Formula  System  Functional  Remark  Effective piezoelectric coefficient d33,f of a clamped film along the film normal [pm/V]
polar orthorhombic (Pca21) Hf0.5Zr0.5O2 with N on 3.12% of the anion sites and compensating vacancies on 1.56% of the O sites  (111) film at -2% biaxial strain, one quasi-random Hf16Zr16O61N2 cell, single domain, axis 1 the long one and 3 along the polarization as counted from fluorite  DFT-LDA  not checked against measurements  -2.24